DFT results

At the r²SCAN+D3(BJ) level, Br2 C4 F6 Te1 in C2/c (P = 3 GPa) shows a mean electron effective mass of 2.74 m_e.

According to HSE06+D3, carbon disulfide (CS2) in P42/mnm (+0.75% (001) biaxial strain) has a mean electron effective mass of 1.52 m_e.

At the MS2 level, Cd3MgS2Te2 in Pmm2 shows a mean electron effective mass of 0.14 m_e.

According to r²SCAN+rVV10, Sn5Ge3O8 in P4mm (+1.5% biaxial strain in the (001) plane, other dimensions held) has a mean electron effective mass of 0.27 m_e.

At the PBEsol+D3(BJ) level, C17H22B10 in P-1 (at 1 GPa) shows a mean electron effective mass of 4.17 m_e.

According to LDA, carbon diselenide (CSe2) in Cmce (remark: doubtful: it relaxed to a cell whose proportions differ from the given one's by over 8%) has a mean electron effective mass of 0.76 m_e.

At the r²SCAN+D3(BJ) level, ZrSnPtS6 in P3m1 (+1% biaxial strain in the (0001) plane, other dimensions held) shows a mean electron effective mass of 0.60 m_e.

According to r²SCAN, In3 N6 Sc2 Y1 in P3m1 has a mean electron effective mass of 0.57 m_e.

At the r²SCAN+rVV10+SOC level, C9 Fe3 O9 Te2 in P-1 (P = 1 GPa) (remark: doubtful) shows a mean electron effective mass of 4.17 m_e.

At the PBEsol level, orthorhombic tin monosulfide in Pnma (+1.6% (001) biaxial strain) (remark: doubtful: it relaxed to a cell whose proportions differ from the given one's by over 8%) shows a mean electron effective mass of 0.20 m_e. Experiment gives unstrained SnS (orthorhombic, Pnma) an electron mass of 0.45 m_e (density-of-states).

According to SCAN, cesium silver bismuth bromide double perovskite (+2.4% (001) biaxial strain) has a mean electron effective mass of 0.29 m_e.

According to r²SCAN+D3(BJ), Bi4 Br2 Ru1 in I4/m (under biaxial strain of +3% in the (110) plane, other dimensions fixed) has a mean electron effective mass of 0.79 m_e.

According to HSE06, Cu1 Hf2 N4 Sc1 in Cmcm has a mean electron effective mass of 0.46 m_e.

At the r²SCAN level, Ag2 Cl6 In1 Li1 in R3 (at the lattice parameters of LiAg2BiCl6) shows a mean electron effective mass of 0.44 m_e.

At the r²SCAN level, Ca1 La2 O4 in Fd-3m shows a mean electron effective mass of 0.89 m_e.

According to LDA, xenon difluoride (XeF2) in I4/mmm (+0.75% strain applied along the [001] axis) has a mean electron effective mass of 1.13 m_e.